W₂Nb₂S₇Se [No. 156], +5.4% shear strain between [1-100] and [0001] | r2SCAN+D3(BJ) | mean NN distance 2.445 Å | shortest center-to-vertex distance in the Se coordination polyhedron 2.570 Å | d_max from Se to its first coordination shell 2.574 Å
iron telluride (FeTe₃) [No. 11] | M06-SX | calculated bandgap 0.0 eV
intermetallic PdCoAuIn [No. 47] | DFT (PBEsol) | mean atomic volume 15 Å3/atom
gold gallium sulfide (AuGaS₂) [No. 122] | HSE06 hybrid DFT (remark: doubtful: two programs disagree under PBEsol) | calculated bandgap 1.1 eV